RbAt in Pm-3m, (110) surface | r2SCAN+rVV10 | depth of the conduction band minimum below the vacuum level in semilocal DFT: 1.98 eV | semi-local DFT ionization potential (IP): 5.07 eV